First-principles data

Q: What does rev-vdW-DF2 give for Ru(CO)4 adsorbed on the Ru(0001) surface precovered with 3.9 × 10^14 CO/cm² (surface cell area 1.02 nm²) (remark: this method missed its lab check on clean surfaces; a ligand is bound by another atom than usual; an adsorbed state may be short-lived; it may split as it lands)?
A: The adsorption energy difference from the bare surface (positive if weaker) is 0.09 eV.

Task: estimate the r2SCAN+rVV10//rev-vdW-DF2 result for NH2NH adsorbed on the MeCp-precovered Rh(111) surface (1.9 MeCp/nm²) (surface cell area 1.57 nm²) (remark: the same calculation in rev-vdW-DF2 missed its lab check on clean surfaces; the slab's lower magnetic state isn't used; the clean surface's cell may differ in width).
Answer: adsorption energy difference from the bare surface (positive if weaker) 0.40 eV

Task: estimate the optB88-vdW//rev-vdW-DF2 result for HI adsorbed on a (110) molybdenum surface already carrying 2.3 acetylacetonate groups per square nanometer (1.75 nm² cell, acac: acetylacetonate) (remark: the same calculation in rev-vdW-DF2 missed its lab check on clean surfaces; an adsorbed state may be short-lived; the layer has a lower arrangement that the search missed; the clean surface's cell may differ in width).
Answer: adsorption energy difference from the bare surface (positive if weaker) 0.38 eV

Task: estimate the r2SCAN+rVV10//rev-vdW-DF2 result for EtCp adsorbed on Ni/Si-terminated NiSi(111) precovered with 1.3 (EtCp) per nm² (surface cell area 1.54 nm²) (remark: the same calculation in rev-vdW-DF2 missed its lab check on clean surfaces; the clean surface's cell may differ in width).
Answer: adsorption energy difference from the bare surface (positive if weaker) 0.25 eV

Q: What does rev-vdW-DF2 give for C2H5 adsorbed on Ir(111) precovered with 1.9 hfac per nm² (1.61 nm² cell, hfac: hexafluoroacetylacetonate) (remark: this method missed its lab check on clean surfaces; the clean surface's cell may differ in width)?
A: The adsorption energy difference from the bare surface (positive if weaker) is 0.03 eV.

Q: What does optB88-vdW//rev-vdW-DF2 give for MoOCl4 on Si-terminated tetragonal MoSi2(112) with 6.5 preadsorbed Cl atoms per nm² (surface cell area 1.24 nm²) (remark: the same calculation in rev-vdW-DF2 missed its lab check on clean surfaces; the surface itself rearranges; the layer rearranges into a higher form than its reference, and a lower one may exist; an adsorbed state may be short-lived; it may split as it lands; may include a further rebuilding of the surface; it binds differently on the clean surface)?
A: The adsorption energy difference from the bare surface (positive if weaker) is 1.66 eV.